DFT results

crystal, functional, Al-C bond length in the transition state (breaking bond) [Å], magnitude of the imaginary frequency at the transition state in the rigid-slab approximation [cm-1], "Q_ads^TS (Bader, net) [e]", zero-point energy correction to the forward activation energy [eV]
the reaction AlCpCl* → AlCl* + (Cp)* on Al-terminated D023-ZrAl3(110), rev-vdW-DF2, 2.45, 12, -0.87, -0.03
surface reaction Al(C2H5)F_ads → AlF_ads + C2H5_ads at the Al/Ru-terminated (110) surface of RuAl, rev-vdW-DF2, 3.20, 178, 0.53, -0.05